Simulation summary

[DFT (r2SCAN)] Pu3InK2O12 (space group #5): electron effective mass for density of states calculations = 3.0 m_0, Nc at 300 K = 1.3e+20 cm⁻³, energy separation to the next conduction band of the same spin = 0.00 eV, energy separation to the opposite-spin conduction band minimum = 0.48 eV, mh* = 11 m_0, hole DOS effective mass = 7.9 m_0